Crystal  Symmetry  Case  Theory  Relative change in the (001) interplanar spacing [%]
zirconia  No. 137  +1.5% biaxial strain parallel to (001)  DFT-PBE  -0.567